Calculated properties

Within HSE06, a neutral As vacancy defect in Y4AsSe3 [Pm-3m] (periodic cell with 32 atoms) is found to have an electronic density of states near the Fermi level (within about 0.4 eV) of 0.438 states/eV per atom.

Ag4Mg2Ca [I4/mmm] was studied in r²SCAN+D4, where its electronic density of states near the Fermi level (within about 0.4 eV) equals 0.345 states/eV per atom.

Sn on the In site in InMgSr3 [C2/c] (substitution level 1/6) was studied in r2SCAN, where its electronic density of states near the Fermi level (within about 0.4 eV) equals 0.654 states/eV per atom.

Within PBEsol, a neutral C interstitial in Zr4NiGe [I422] (24-atom cell) is found to have an electronic density of states near the Fermi level (within about 0.4 eV) of 0.991 states/eV per atom.

Au on the Ge site in Ti5Ge3 [P6_3/mcm] (substitution level 1/12) was studied in r2SCAN, where its electronic density of states near the Fermi level (within about 0.4 eV) equals 0.707 states/eV per atom.

W3TaS7Te [P3m1] was studied in rVV10, where its electronic density of states near the Fermi level (within about 0.4 eV) equals 0.227 states/eV per atom.

Mo substituting for Nb in Nb3Te4 [P63/m] (1 in 12) was studied in PBEsol, where its electronic density of states near the Fermi level (within about 0.4 eV) equals 0.411 states/eV per atom.

A neutral Sb vacancy in Ni9Si2Sb [P4/mmm] (48-atom cell) was studied in OFR2, where its electronic density of states near the Fermi level (within about 0.4 eV) equals 0.788 states/eV per atom.

Within HSE06, Sn on the Si site in Au3BaSi [P2_1/m] (substitution level 1/6) is found to have an electronic density of states near the Fermi level (within about 0.4 eV) of 0.314 states/eV per atom.

Within HISS, a neutral Al vacancy (4-fold site) in La2Zn5Al3 [P-4m2] (40-atom cell) is found to have an electronic density of states near the Fermi level (within about 0.4 eV) of 0.388 states/eV per atom.

Cr2B [I4/mcm] was studied in optB88-vdW, where its electronic density of states near the Fermi level (within about 0.4 eV) equals 0.848 states/eV per atom.

N on the O site (3-fold site) in Cu2SrO3 [Cmmm] (substitution level 1/18) was studied in SCAN+rVV10, where its electronic density of states near the Fermi level (within about 0.4 eV) equals 0.321 states/eV per atom.